Computed values

HSE06 (relaxed in HSE06) run on single F-for-O substitution in amorphous-phase InGaZnO4, oxygen site, original nearest neighbors: Ga 1.89 Å, Zn 2.02 Å, In 2.18 Å (remark: a learned potential made the glass; not checked against measurements; one site in one model) finished: reaction energy E_r for occupying the vacant O site from ½F2 (charge state going from 0 to +1, electron chemical potential at the CBM, negative if downhill) = -5.07 eV, reaction energy E_r for occupying the vacant O site from ½F2 (charge state going from +2 to +1, electron chemical potential at the CBM, negative if downhill) = -4.94 eV